Computed values

- the first transition state in the aqueous cleavage of the Ge-S bond of GeH2(OH)-SGeH3 (a cluster model of GeS2) by water, 3 further explicit waters, in pure water, associative path; at this point: Ge-O forms and 2 H transfers: B3LYP-D4/C-PCM distance between the central Ge and the leaving S 2.533 Å, imaginary frequency magnitude 732 cm-1, d(Ge–O) of the forming bond 1.970 Å, ∠(incoming group···central atom–leaving group) 178 °